First-principles data

MnNiSb2 (P-3m1) by hybrid DFT (HSE06) (remark: not the ground state) → density of states within about 0.2 eV of the Fermi level 0.239 states/eV per atom, spin polarisation near the Fermi level 53.43 %, shear modulus (Hill average) 35.83 GPa, Young's modulus (Hill average) 93.00 GPa, elastic constant C11 131.0 GPa, elastic constant C12 67.95 GPa
Fe5Co2Ni (I4/mmm) by BEEF-vdW → computed band gap 0.00 eV
La4As2SbBi (P2/m), -2.4% uniaxial strain along [100] by DFT-PBEsol → volume 31.0 Å³ per atom
HfSnSe4 (P-3m1, No. 164), +2% isotropic strain within the (0001) plane by rev-vdW-DF2 (remark: without LO-TO splitting) → highest zone-center phonon frequency 243 cm⁻¹
CsRbNbCl4Br2 (I-4m2), +3% uniaxial strain along [001], other dimensions held by DFT (r2SCAN) → mean distance to the nearest neighbour 2.737 Å, shortest distance from Cs to its first shell of neighbours 3.686 Å, longest distance from Cs to its first shell of neighbours 3.736 Å
Pt4Pd5 (I4/mmm), at 6 GPa by mTASK → density of states within about 0.2 eV of the Fermi level 1.230 states/eV per atom
RuCuAl2 (P4/mmm, No. 123) by BEEF-vdW → volume 13.6 Å³ per atom
MnAu2Sn (Fm-3m, No. 225) by PET-OMat-S (machine-learned potential) → formation energy -0.06 eV per atom